Simulation summary

Compound, Space group, Method, Result
Ag₂Br₉PdRb₃, P3̄m1, r²SCAN+rVV10, N_4d(E_F) of Ag in states/(eV·Ag atom) 0.29; N_4d(E_F) of Pd in states/(eV·Pd atom) 0.47; N_4p(E_F) of Br in states/(eV·Br atom) 0.23
Sc3Zr3TiN8, R-3m, r²SCAN, N_3d(E_F) of Sc in states/(eV·Sc atom) 0.20; N_4d(E_F) of Zr in states/(eV·Zr atom) 0.25; N_3d(E_F) of Ti in states/(eV·Ti atom) 0.075; N_2p(E_F) of N in states/(eV·N atom) 0.040